r²SCAN+D3(BJ)+SOC predicts that Pd₂Te₃ (space group No. 148) (remark: doubtful: it includes the strain energy of another functional's geometry) has a formation energy of -0.33 eV per atom.
SOGGA predicts that Cu₂B₂S₂TeSe (space group No. 5) has a formation energy of -0.15 eV per atom.
LAK gives Sr₂BiSbO₄BrCl (space group No. 6) (remark: doubtful: it includes the strain energy of another functional's geometry) a formation energy of -2.30 eV per atom.
vdW-DF2 predicts that Cs₃TcO₄ (space group No. 121) (remark: doubtful: it includes the strain energy of another functional's geometry) has a formation energy of -1.92 eV per atom.
DFT (PBEsol) gives Fe₂Pt₅Ni₃ (space group No. 12) a formation energy of -0.18 eV per atom.
DFT (PBEsol) gives RhCo₂ (space group No. 129) a formation energy of 0.07 eV per atom.
DFT (PBEsol) gives FeCo₄Ni₄ (space group No. 139) a formation energy of -0.01 eV per atom.
r²SCAN+D3(BJ) predicts that H₃InNF₃ (space group No. 39) (remark: doubtful: it includes the strain energy of another functional's geometry) has a formation energy of -1.67 eV per atom.